Calculated properties

[r2SCAN meta-GGA] La3Ir4Zn4 [Immm]: field gradient Vzz (Zn) = 2.02 ×10²¹ V/m², field gradient's asymmetry (Zn) = 0.84, quadrupole coupling size (Zn) = 5.96 MHz, highest NQR line (Zn) = 1.62 MHz